Calculated properties

Task: estimate the PBEsol result for Ge_Ga (site 3 of 4) in cadmium gallium aluminum oxide CdGa5Al5O16 in Cm (1 in 5) (remark: doubtful).
Answer: substitutional energy 2.23 eV

Task: estimate the SOGGA result for Pb substituting for Sb in Ca6NiSb2 in P-62m (1 in 12) (remark: doubtful: it includes the strain energy of another functional's geometry).
Answer: substitutional energy 1.24 eV

Q: What does PBEsol give for Ga substituting for Al (site 3 of 3) in BaSc4Al5 in P4/mmm (1 in 20)?
A: The substitutional energy is -0.29 eV.

Q: What does r²SCAN+SOC give for Ge_As (site 2 of 3) in gallium aluminum arsenide Ga2AlAs3 in C2 (1 in 24) (remark: doubtful: it includes the strain energy of another functional's geometry)?
A: The substitutional energy is 1.57 eV.

Q: What does r²SCAN+rVV10 give for Pt_Pd (13-fold site) in intermetallic BaCa4Pd5 in P4/mmm (1 in 20) (remark: doubtful: it includes the strain energy of another functional's geometry)?
A: The substitutional energy is -0.56 eV.

Task: estimate the HSE06+D3(BJ) result for I substituting for Se (site 8 of 8) in In5Ga3Se8 in Pm (1 in 16) (remark: doubtful: it includes the strain energy of another functional's geometry).
Answer: substitutional energy 1.25 eV

Task: estimate the HSE06 result for Pb_Ga in Cr2GaC MAX phase (1 in 8) (remark: doubtful: the cells may be in different spin or electronic states, so their differences needn't come from the stated change).
Answer: substitutional energy -8.75 eV

Task: estimate the PBEsol result for Se_I (site 2 of 2) in cesium silver iodide Cs4AgI3 in Cmmm (1 in 12).
Answer: substitutional energy 2.45 eV

Task: estimate the HSE06 result for Ge_Si in Sc2SiS in Cmcm (1 in 8) (remark: doubtful: it includes the strain energy of another functional's geometry).
Answer: substitutional energy 0.05 eV

Task: estimate the BEEF-vdW result for Au_Ir (next to 4 Ir, 6 Ta and 2 W) in intermetallic Ta3WIr4 in Pmmm (1 in 16) (remark: doubtful: it includes the strain energy of another functional's geometry).
Answer: substitutional energy 1.37 eV

Task: estimate the MACE-MPA-0 (machine-learned potential) result for O_S (2-fold site) in thallium zirconium sulfide Tl4ZrS4 in C2/m (1 in 12) (remark: doubtful: it includes the strain energy of another functional's geometry).
Answer: substitutional energy -2.18 eV

Q: What does MACE-MPA-0 (machine-learned potential) give for Hg substituting for In (14-fold site) in LaY2In3 in P4/mmm (1 in 12)?
A: The substitutional energy is 0.00 eV.

Q: What does r²SCAN+rVV10+SOC give for As_Te (site 2 of 2) in Mo2SSe2Te in Cm (1 in 4) (remark: doubtful: it includes the strain energy of another functional's geometry)?
A: The substitutional energy is 0.72 eV.

Task: estimate the vdW-DF2 result for Ba_La in lanthanum iridium cobalt silicide La2Ir3CoSi4 in P-4m2 (1 in 6) (remark: doubtful: it includes the strain energy of another functional's geometry).
Answer: substitutional energy 1.11 eV

Q: What does r²SCAN+D3(BJ)+SOC give for Se_Bi in Li2Ba2SbBi in P-6m2 (1 in 4)?
A: The substitutional energy is -1.00 eV.

Q: What does PET-OMat-S (machine-learned potential) give for Se substituting for P in GaBP2 in P-4m2 (1 in 16)?
A: The substitutional energy is 0.79 eV.

Task: estimate the PET-MAD-S 1.6 (machine-learned potential) result for Sb_Po in La2PoH4 in R-3m (1 in 4).
Answer: substitutional energy 0.99 eV

Task: estimate the HSE06 result for P_N (next to 1 Ge, 1 Hf and 2 Si) in HfGe3Si2N8 in C2/m (1 in 16) (remark: doubtful: it includes the strain energy of another functional's geometry).
Answer: substitutional energy 3.45 eV

Q: What does HSE06 give for Zn_In in InGa3N2Sb2 in C2 (1 in 4)?
A: The substitutional energy is 0.32 eV.

Q: What does MS0 give for Sn_Zr (site 1 of 2) in zirconium niobium molybdenum nitride Zr2NbMo3N6 in P312 (1 in 6) (remark: doubtful: it includes the strain energy of another functional's geometry)?
A: The substitutional energy is 5.67 eV.

Q: What does r2SCAN give for Ge_O in zircon ScVO4 (1 in 24)?
A: The substitutional energy is 7.28 eV.

Q: What does BEEF-vdW give for Te substituting for I in BaH4O2I2 in C2/c (1 in 8) (remark: doubtful: it includes the strain energy of another functional's geometry)?
A: The substitutional energy is 2.33 eV.

Q: What does LDA give for Tl substituting for Al in BaAl in R-3m (1 in 14) (remark: doubtful: it includes the strain energy of another functional's geometry)?
A: The substitutional energy is -0.24 eV.

Task: estimate the SevenNet-0 (machine-learned potential) result for Se_Te in Sn3AsTe2 in P-1 (1 in 12).
Answer: substitutional energy -0.32 eV

Q: What does PET-OMAD-S (machine-learned potential) give for I substituting for Se (5-fold site) in Pd3Se4 in P-1 (1 in 20)?
A: The substitutional energy is 0.55 eV.

Q: What does PBEsol give for Bi_Te (site 1 of 5) in lead mercury telluride Pb7HgTe8 in Pmmm (1 in 16)?
A: The substitutional energy is 1.34 eV.

Q: What does r2SCAN give for Na_Ta in wolframite-type GaTaO4 (1 in 8)?
A: The substitutional energy is 13.32 eV.

Task: estimate the HSE06 result for Ca substituting for Mg in Sr2MgZn in R3m (1 in 7).
Answer: substitutional energy 0.72 eV

Task: estimate the PBEsol result for As substituting for Si in CaCo2SiGe in I4mm (1 in 5).
Answer: substitutional energy -0.04 eV

Q: What does MS0 give for Y_Sr in intermetallic SrAg4Zn in P3m1 (1 in 9) (remark: doubtful: it includes the strain energy of another functional's geometry)?
A: The substitutional energy is 0.09 eV.

Task: estimate the LDA result for B_Ge in GeAs2Te4 in R-3m (1 in 4) (remark: doubtful: it includes the strain energy of another functional's geometry).
Answer: substitutional energy 2.71 eV

Q: What does PBEsol give for Ge_Ga in Ag2Ga2S3Te in C2 (1 in 8)?
A: The substitutional energy is 1.58 eV.